Computed values

rhombohedral HfO₂ (111) slab model (space group R3, No. 146, 5 cation layers, no substrate), indexed on a 5.1 × 5.1 × 5.1 Å cell, bare, faces named by its polarization as cut | r2SCAN+rVV10 (remark: not checked against measurements; the film left that phase as it relaxed, and what it became depends on the search) | excess stress per surface in the direction of the 7.13 Å cell edge (positive values tensile) 2.26 N/m | excess stress per surface transverse to the 7.13 Å cell edge (positive values tensile) -1.12 N/m | magnitude of the excess shear stress per face along the 7.13 Å cell edge 0.04 N/m